Calculated properties

Q: What does r2SCAN-D4/SMD//B3LYP-D4 give for aqueous-phase Si–N bond breaking by HF in silicon nitride modeled by the Si(NH2)(OH)2-NH2 cluster (3 further explicit waters, etchant at 1 mol/L, associative path) (remark: this method missed its lab check; the change with temperature is unreliable; ωB97M-V's Si-N barriers are far below those from measured etch rates)?
A: The base-10 logarithm of the per-bond Eyring rate in s⁻¹ at 80 °C and an etchant concentration of 1 mol L⁻¹ is 8.9.

Q: What does r2SCAN-D4/SMD//B3LYP-D4 give for the aqueous cleavage of the B-O bond of [B(OH)3-OSiH3]⁻ (a cluster model of borosilicate glass) by water (3 further explicit waters, in pure water, dissociative path) (remark: this method missed its lab check; the change with temperature is unreliable)?
A: The log10(k_Eyring/s⁻¹) per bond at 80 °C in pure water is 7.5 and the log10(k_Eyring/s⁻¹) per bond at 160 °C in pure water is 7.1.

Q: What does ωB97M-V/C-PCM//B3LYP-D4 give for the cleavage of the Si–H bond in SiH(SiH3)2-H (Si cluster model) by aqueous OH⁻ (3 further explicit waters, etchant at 1 mol/L, associative path) (remark: this method missed its lab check; the change with temperature is unreliable)?
A: The base-10 logarithm of the per-bond Eyring rate in s⁻¹ at 80 °C and an etchant concentration of 1 mol L⁻¹ is 1.6.

Task: estimate the LC-ωPBE-D3(BJ)/SMD//B3LYP-D4 result for the aqueous cleavage of the Si-O bond of SiF3-OAs(OH)2 (a cluster model of arsenic-doped oxide) by acid hydrolysis with H3O⁺ (3 further explicit waters, etchant at 1 mol/L, associative path) (remark: this method missed its lab check; the change with temperature is unreliable; probably too high, as the hydronium must stay beside the bond).
Answer: base-10 logarithm of the per-bond Eyring rate in s⁻¹ at 80 °C and an etchant concentration of 1 mol L⁻¹ 2.6 and base-10 logarithm of the per-bond Eyring rate in s⁻¹ at 160 °C and an etchant concentration of 1 mol L⁻¹ 2.3

Task: estimate the PBE0-D3(BJ)/SMD//B3LYP-D4 result for the aqueous cleavage of the In-O bond of In(OH)2(H2O)-OSn(OH)3 (a cluster model of an oxide of In, Ga, Zn or Sn, such as IGZO or ITO) by F⁻ (3 further explicit waters, etchant at 1 mol/L, a path on which the metal first binds the new group) (remark: this method missed its lab check; the change with temperature is unreliable; the metal has fewer neighbors than in many solids, so may react far more easily than its film; the metal may hold too few waters; ωB97M-V's barriers on metals are below measured ones; forms with a further bridge, which can be much lower, were left out).
Answer: base-10 logarithm of the per-bond Eyring rate in s⁻¹ at 80 °C and an etchant concentration of 1 mol L⁻¹ 7.7

Task: estimate the r2SCAN-D4/SMD//B3LYP-D4 result for the acid hydrolysis of the Si–C bond in Si(OH)3-CH2SiH3 (a cluster model of SiC or SiCO) by H3O⁺ in aqueous solution (3 further explicit waters, etchant at 1 mol/L, dissociative path) (remark: this method missed its lab check; the change with temperature is unreliable; probably too high, as the hydronium must stay beside the bond).
Answer: base-10 logarithm of the per-bond Eyring rate in s⁻¹ at 80 °C and an etchant concentration of 1 mol L⁻¹ -10.4 and base-10 logarithm of the per-bond Eyring rate in s⁻¹ at 160 °C and an etchant concentration of 1 mol L⁻¹ -8.0

Q: What does LC-ωPBE-D3(BJ)/SMD//B3LYP-D4 give for hydrolytic Si–Br bond cleavage by aqueous acid (H3O⁺) in the SiH(SiH3)2–Br cluster model of halogen-etched Si (3 further explicit waters, etchant at 1 mol/L, associative path) (remark: this method missed its lab check; the change with temperature is unreliable; probably too high, as the hydronium must stay beside the bond)?
A: The base-10 logarithm of the per-bond Eyring rate in s⁻¹ at 80 °C and an etchant concentration of 1 mol L⁻¹ is 2.4 and the base-10 logarithm of the per-bond Eyring rate in s⁻¹ at 160 °C and an etchant concentration of 1 mol L⁻¹ is 2.3.

Task: estimate the DLPNO-CCSD(T)/CBS//B3LYP-D4 plus ωB97M-V/SMD solvation result for the aqueous cleavage of the B-O bond of B(OH)2-OH by H2O2 (keeping its O-O bond) (3 further explicit waters, etchant at 1 mol/L, associative path) (remark: this method missed its lab check; the change with temperature is unreliable).
Answer: base-10 logarithm of the per-bond Eyring rate in s⁻¹ at 80 °C and an etchant concentration of 1 mol L⁻¹ 1.1

Q: What does ωB97M-V/C-PCM//B3LYP-D4 give for the Si–O bond-breaking reaction in aqueous OH⁻ etching of strained SiO2, modeled at Si(OH)2-O in the ring cluster Si(OH)2O(SiH2O) (3 further explicit waters, etchant at 1 mol/L, associative path) (remark: this method missed its lab check; the change with temperature is unreliable)?
A: The base-10 logarithm of the per-bond Eyring rate in s⁻¹ at 80 °C and an etchant concentration of 1 mol L⁻¹ is 5.9.

Task: estimate the DLPNO-CCSD(T)/CBS//B3LYP-D4 plus ωB97M-V/SMD solvation result for the aqueous etch step in which F⁻ breaks the Si-O bond of Si(OH)2F-OH (3 further explicit waters, etchant at 1 mol/L, associative path) (remark: this method missed its lab check; the change with temperature is unreliable).
Answer: base-10 logarithm of the per-bond Eyring rate in s⁻¹ at 80 °C and an etchant concentration of 1 mol L⁻¹ -0.5

Task: estimate the PBE0-D3(BJ)/SMD//B3LYP-D4 result for the aqueous reaction Si(OH)3-NH2 + H3PO4 + H3O⁺ (Si–N cleavage, silicon nitride cluster model) (3 further explicit waters, etchant at 1 mol/L, its parts already together, associative path) (remark: this method missed its lab check; the change with temperature is unreliable; ωB97M-V's Si-N barriers are far below those from measured etch rates).
Answer: lg(k/s⁻¹) per bond from Eyring theory at 80 °C and c(preassociated etchant) = 1 mol/L 9.4 and lg(k/s⁻¹) per bond from Eyring theory at 160 °C and c(preassociated etchant) = 1 mol/L 10.3

Q: What does r2SCAN-D4/SMD//B3LYP-D4 give for the rupture of the B–O bond of B(OH)F-OSi(OH)3 (a molecular model of borosilicate glass) by the OH⁻ anion in water (3 further explicit waters, etchant at 1 mol/L, associative path) (remark: this method missed its lab check; the change with temperature is unreliable)?
A: The base-10 logarithm of the per-bond Eyring rate in s⁻¹ at 80 °C and an etchant concentration of 1 mol L⁻¹ is 4.2.